FeCo2Pt [C2/m, monoclinic], (010) facet, 7.7 Å thin film by LDA => magnetic moment per atom 1.6 Bohr magnetons per atom